{"formula": "niobium dioxide (NbO₂)", "sg": "I4₁/amd, #141", "xc": "LDA (VWN)", "remark": "doubtful: it includes the strain energy of another functional's geometry", "energy relative to the I41/a structure [meV/atom]": 16.31}
{"formula": "scheelite-type LLF", "case": "input structure in space group C2/c", "xc": "DFT (PBEsol)", "energy relative to the I41/a structure [meV/atom]": 0.000}
{"formula": "HgWO4", "sg": "Cmcm", "xc": "DFT (PBEsol)", "remark": "doubtful: two programs disagree under PBEsol", "energy relative to the I41/a structure [meV/atom]": -26.84}
{"formula": "barium tungstate (BaWO₄)", "sg": "Cmcm, #63", "xc": "hybrid DFT (HSE06)", "remark": "doubtful: it includes the strain energy of another functional's geometry", "energy relative to the I41/a structure [meV/atom]": 121.2}
{"formula": "Cu2ZnO4", "sg": "I41/amd", "xc": "PET-OMat-S (machine-learned potential)", "energy relative to the I41/a structure [meV/atom]": -46.31}